Crystal; Space group; System; Functional; Remark; Result
Pt2Pd3Zn2; -; (100)-cut slab, about 13 Å thick, orientation given in the ordered crystal's axes, with gold in place of the outermost palladium; PBEsol; -; "average nearest-neighbour interatomic distance 2.612 Å; thickness d from the bottommost to the topmost atom 12.28 Å; substituent–host NN distance in the slab 2.645 Å"
Co2Pt3Cu; P4/mmm; (101) surface, 10.4 Å film; r2SCAN; -; "average nearest-neighbour interatomic distance 2.556 Å; distance between the top and bottom atomic planes of the slab 9.409 Å; shortest interatomic distance 2.386 Å"
SrYSe2F (100); P4/nmm, No. 129; film thickness 6.1 Å; PBEsol; -; "average nearest-neighbour interatomic distance 2.563 Å; distance between the top and bottom atomic planes of the slab 5.417 Å; shortest interatomic distance 2.280 Å"
Ca3RhIn3Ge2 (10-10); P-62m, No. 189; film thickness 12.7 Å; r2SCAN; -; "average nearest-neighbour interatomic distance 2.868 Å; distance between the top and bottom atomic planes of the slab 11.51 Å; shortest interatomic distance 2.762 Å"
BaMnRhP2 (100); I-4m2, No. 119; film thickness 7.8 Å; PBEsol; -; "average nearest-neighbour interatomic distance 2.437 Å; distance between the top and bottom atomic planes of the slab 6.592 Å; shortest interatomic distance 2.219 Å"
LaYAu4; P4/mmm; (110) surface, 10.6 Å film; r2SCAN; -; "average nearest-neighbour interatomic distance 2.989 Å; distance between the top and bottom atomic planes of the slab 8.503 Å; shortest interatomic distance 2.922 Å"
NdFe2Si2 (101); I4/mmm, No. 139; film thickness 3.7 Å; PBEsol; -; "average nearest-neighbour interatomic distance 2.320 Å; distance between the top and bottom atomic planes of the slab 3.081 Å; shortest interatomic distance 2.228 Å"
Tl2Cu2HfSe4 (010); C2/m, No. 12; film thickness 3.8 Å; HSE06; -; "average nearest-neighbour interatomic distance 2.558 Å; distance between the top and bottom atomic planes of the slab 3.538 Å; shortest interatomic distance 2.376 Å"
NpCl4 (110); I4_1/amd, No. 141; film thickness 8.7 Å; PBEsol; -; "average nearest-neighbour interatomic distance 2.566 Å; distance between the top and bottom atomic planes of the slab 8.778 Å; shortest interatomic distance 2.452 Å"
CaBiS2Cl; C2/m; (100) surface, 13.2 Å film; r2SCAN; -; "average nearest-neighbour interatomic distance 2.632 Å; distance between the top and bottom atomic planes of the slab 11.55 Å; shortest interatomic distance 2.455 Å"
BaWO4 (001); P2_1/m, No. 11; film thickness 14.6 Å; HSE06; -; "average nearest-neighbour interatomic distance 1.965 Å; distance between the top and bottom atomic planes of the slab 12.58 Å; shortest interatomic distance 1.785 Å"
YMoO3 (100); Pnma, No. 62; film thickness 5.9 Å; r2SCAN; "not the ground state; doubtful: the cell's symmetry or starting geometry may have kept it from a lower structure"; "average nearest-neighbour interatomic distance 1.988 Å; distance between the top and bottom atomic planes of the slab 4.541 Å; shortest interatomic distance 1.833 Å"